r2SCAN+rVV10 run on titanium monoaluminide [C2/m, no. 12], Nb_{Ti} center, 1 in 18 (remark: doubtful: it includes the strain energy of another functional's geometry) finished: ΔE_sub = 0.36 eV
PET-OMat-S (machine-learned potential) run on HfMoSi2C4 [P3m1], Fe substituting for Mo, 1 in 4 finished: ΔE_sub = 0.17 eV
PET-OMAD-S (machine-learned potential) run on Rh [Fm-3m], Cu substituting for Rh, 1 in 27 finished: ΔE_sub = 0.34 eV
WC run on sinoite (disilicon dinitride oxide), Sb_{Si} center, 1 in 12 (remark: doubtful: it includes the strain energy of another functional's geometry) finished: ΔE_sub = 6.53 eV
DFT (PBEsol) run on magnesium scandium sulfide [I41/amd, no. 141], Y_{Sc} center, 1 in 8 finished: ΔE_sub = -0.29 eV
DFT (PBE) run on CdZnSSe [Pmm2, no. 25], Cl_{S} center, 1 in 8 (remark: doubtful) finished: ΔE_sub = 0.58 eV
PBE+D3(BJ) run on In2Ga2SSe3 [P3m1, no. 156], P_{S} center, 1 in 4 (remark: doubtful) finished: ΔE_sub = 1.38 eV
SCAN run on ordered GaAs0.75P0.25 [P-43m, no. 215], S_{P} center, 1 in 4 (remark: doubtful: it includes the strain energy of another functional's geometry) finished: ΔE_sub = 0.61 eV
RPBE run on ScCu2GaO4 [P-3m1], Cd substituting for Ga, 1 in 4 (remark: doubtful: it includes the strain energy of another functional's geometry) finished: ΔE_sub = 2.13 eV
DFT (PBE) run on NiAs-type PtSn [P63/mmc, no. 194], Ga_{Pt} center, 1 in 16 finished: ΔE_sub = 1.30 eV
DFT (PBE) run on Ti5C2N3 [C2/m, no. 12], O_{C} center, 1 in 6 finished: ΔE_sub = -3.41 eV
MACE-MPA-0+D3(BJ) (machine-learned potential) run on ZnSiN2 [R3m], Ga substituting for Zn, 1 in 7 finished: ΔE_sub = -0.59 eV
vdW-DF run on TaRe2 [I4/mmm], Hf substituting for Re, 1 in 18 (remark: doubtful: it includes the strain energy of another functional's geometry) finished: ΔE_sub = -0.78 eV
DFT (r2SCAN) run on ordered In0.5Al0.5N [I-42d, no. 122], Zr_{In} center, 1 in 8 finished: ΔE_sub = -1.94 eV
DFT (PBEsol) run on magnesium scandium boride (MgScB4) [Pmmm, no. 47], Cu_{Mg} center, 1 in 4 finished: ΔE_sub = 1.29 eV
DFT (PBE) run on WGeSi [I4mm, no. 107], As_{Si} center, 1 in 9 (remark: doubtful: it includes the strain energy of another functional's geometry) finished: ΔE_sub = 0.91 eV
DFT (r2SCAN) run on indium gallium aluminum oxide (InGaAl2O6) [R3, no. 146], Pb_{Al} center (site 2 of 2), 1 in 8 (remark: doubtful: it includes the strain energy of another functional's geometry) finished: ΔE_sub = 7.43 eV
SevenNet-0 (machine-learned potential) run on rutile TiO2 [P42/mnm], N substituting for O, 1 in 16 finished: ΔE_sub = 4.40 eV
AM05 run on cuprite (dicopper oxide), F_{O} center, 1 in 8 finished: ΔE_sub = 1.28 eV
PBEsol+D3(BJ) run on indium gallium aluminum antimonide (In2Ga3AlSb6) [P3m1, no. 156], Ge_{Sb} center (site 6 of 6), 1 in 18 (remark: doubtful: it includes the strain energy of another functional's geometry) finished: ΔE_sub = 0.53 eV
PET-OMat-S (machine-learned potential) run on BiSb3Se2Te4, Ge_{Sb} center (site 1 of 3) in a sheet, 1 in 6 finished: ΔE_sub = 0.23 eV
DFT (PBEsol) run on TiSiC2 [R3m], P substituting for C (next to 1 Si and 3 Ti), 1 in 14 finished: ΔE_sub = 0.68 eV
DFT (PBEsol) run on Si3Ge2Sn [P3m1, no. 156], As_{Ge} center (site 4 of 4), 1 in 12 finished: ΔE_sub = 0.52 eV
DFT (PBE) run on titanium molybdenum nitride (TiMoN2) [P63/mmc, no. 194], vanadium-on-Mo substitution, 1 in 8 finished: ΔE_sub = -0.87 eV